{"formula": "MgScIrSn", "sg": "F-43m", "xc": "MACE-MPA-0 (machine-learned potential)", "formation energy from the elements [eV atom⁻¹]": -0.5}
{"formula": "LaCaCu2Ga2", "sg": "P-3m1", "xc": "PET-OMAD-S (machine-learned potential)", "remark": "doubtful: it relaxed to a cell whose proportions differ from the given one's by over 8%", "bulk modulus B_0 [GPa]": 55}